Simulation summary

glassy Al2O3, Au at an interstitial site (Au_i), site-averaged by HSE06 (remark: this method missed its lab check; a learned potential made the glass) → unrelaxed charge transition level from E_VBM, 0 → -1 in the 0 geometry 4.48 eV, vertical (Franck–Condon) 0 → -1 transition level below the CBM 0.98 eV, unrelaxed charge transition level from E_VBM, -1 → 0 in the -1 geometry 1.83 eV, vertical (Franck–Condon) -1 → 0 transition level below the CBM 3.64 eV
glassy HfSiO4, substitutional Ga on the Si site (Ga_Si), site-averaged by HSE06 (remark: this method missed its lab check; a learned potential made the glass; only 3 of 6 sites gave a value) → unrelaxed charge transition level from E_VBM, -2 → -1 in the -2 geometry 2.94 eV, vertical (Franck–Condon) -2 → -1 transition level below the CBM 2.95 eV
glassy TiO2, substitutional Re on the Ti site (Re_Ti), site-averaged by HSE06 (remark: this method missed its lab check; a learned potential made the glass) → unrelaxed charge transition level from E_VBM, +1 → +2 in the +1 geometry 1.63 eV, vertical (Franck–Condon) +1 → +2 transition level below the CBM 2.61 eV, unrelaxed charge transition level from E_VBM, 0 → +1 in the 0 geometry 2.01 eV, vertical (Franck–Condon) 0 → +1 transition level below the CBM 2.23 eV
glassy Si3N4, substitutional Se on the N site (Se_N), site-averaged by HSE06 (remark: this method missed its lab check in oxides; a learned potential made the glass; only 2 of 6 sites gave a value) → unrelaxed charge transition level from E_VBM, -1 → 0 in the -1 geometry 0.93 eV, vertical (Franck–Condon) -1 → 0 transition level below the CBM 3.10 eV
glassy SiO2, substitutional Pd on the Si site (Pd_Si), site-averaged by HSE06 (remark: this method missed its lab check; a learned potential made the glass; HSE06 spreads holes too much in silica) → unrelaxed charge transition level from E_VBM, -1 → -2 in the -1 geometry 6.51 eV, vertical (Franck–Condon) -1 → -2 transition level below the CBM 0.98 eV, unrelaxed charge transition level from E_VBM, -2 → -1 in the -2 geometry 3.75 eV, vertical (Franck–Condon) -2 → -1 transition level below the CBM 3.74 eV
glassy ZrO2, substitutional Cu on the Zr site (Cu_Zr), site-averaged by HSE06 (remark: this method missed its lab check; a learned potential made the glass) → unrelaxed charge transition level from E_VBM, 0 → -1 in the 0 geometry 2.72 eV, vertical (Franck–Condon) 0 → -1 transition level below the CBM 2.48 eV, unrelaxed charge transition level from E_VBM, -1 → -2 in the -1 geometry 2.70 eV, vertical (Franck–Condon) -1 → -2 transition level below the CBM 2.51 eV, unrelaxed charge transition level from E_VBM, -2 → -1 in the -2 geometry 0.37 eV, vertical (Franck–Condon) -2 → -1 transition level below the CBM 4.84 eV
glassy Si2N2O, substitutional Te on the Si site (Te_Si), site-averaged by HSE06 (remark: this method missed its lab check in oxides; a learned potential made the glass; only 3 of 6 sites gave a value) → unrelaxed charge transition level from E_VBM, +1 → 0 in the +1 geometry 1.65 eV, vertical (Franck–Condon) +1 → 0 transition level below the CBM 3.22 eV
glassy Al2HfO5, substitutional Sn on the Hf site (Sn_Hf), site-averaged by HSE06 (remark: this method missed its lab check; a learned potential made the glass; only 1 of 6 sites gave a value) → unrelaxed charge transition level from E_VBM, +1 → 0 in the +1 geometry 2.24 eV, vertical (Franck–Condon) +1 → 0 transition level below the CBM 3.50 eV